* freestanding HfO₂ membrane with (111) faces and 5 cation layers, derived from the centrosymmetric Pbcn polymorph, Miller indices referred to a 4.9 × 5.7 × 5.2 Å cell, 2 H₂O adsorbed per 48 Å² surface cell on each side: r2SCAN+rVV10 (remark: not checked against measurements; sensitive to the arrangement of H) magnitude of the vacuum-level offset between the two faces 0.00 eV, Δ(E_vac − E_VBM) relative to the bare film (bulk VBM, mean of the two faces) -0.11 eV
* (111) face of silicon in which each topmost atom carries one CH₃, O atom (in CO2; bonded to C) of reacted CO2 (turned into C2H3O2 (with CH3 from the slab, on Si)), adsorbate coverage of 0.87 per nm²: PBEsol ΔSCF on r2SCAN+rVV10 geometries (remark: not checked against measurements; other products may be lower; less sure, as electrons probably drifted into a level that the hole pulls down) O 1s CLS vs. C-bonded O in gas-phase CO₂ -5.67 eV